rhombohedral BaTi4S8 [R-3m], Ba_i (q = 0) center, pure-element reservoirs, 26-atom supercell; DFT-HSE06 (remark: doubtful: it includes the strain energy of another functional's geometry); formation energy -2.18 eV